Calculated properties

| formula | system | functional | remark | O 1s binding energy shift without final-state effects, relative to the O average in the defect-free film [eV] | initial-state contribution to the O 1s binding energy shift, referenced to the same atom with no defect present [eV] |
|---|---|---|---|---|---|
| amorphous InGaZnO4 of low density (5.24 g/cm³) | O atom (bonded to 2 In and 1 Ga; 3.77 Å from the defect) at interstitial H (charge -1; as H on metal; nearest metals Ga at 1.6 Å, Ga at 2.5 Å, In at 2.7 Å, Ga at 3.2 Å and Ga at 3.8 Å) | DFT-r2SCAN | not checked against measurements; a learned potential made the glass; usually not the lowest form at this charge; without the cell's charged background, about 0.2 eV higher per unit of positive charge; with the core hole its sign may differ | -0.39 | 0.02 |